Computed values

Ba1 Pb4 Se5 in No. 87 | r2SCAN+rVV10 | K0: 49 GPa
Cs4 Pb3 Sn1 in No. 218 | r²SCAN | K0: 10 GPa
N3 Re1 W4 in No. 156 | r²SCAN | K0: 386 GPa
B4 Mg1 N1 Sc2 in No. 166 | r²SCAN | K0: 178 GPa
Sb1 Se1 in No. 64 | r2SCAN+rVV10 | K0: 31 GPa
Bi2 O7 Ti2 in No. 46 | r²SCAN | K0: 119 GPa
La1 O4 Sb1 Si1 Th1 in No. 57 | r²SCAN | K0: 117 GPa
As2 Sb4 Te3 in No. 164 | r2SCAN+rVV10 | K0: 41 GPa
Mg1 N1 Na1 in No. 160 | r2SCAN+rVV10 | K0: 57 GPa
Pt1 Te5 in No. 164 | r2SCAN+D4 | K0: 32 GPa
La2Cu2O5 in Pbam | r2SCAN+U | K0: 133 GPa
Br12 I2 Pt7 in No. 64 | r²SCAN | K0: 8 GPa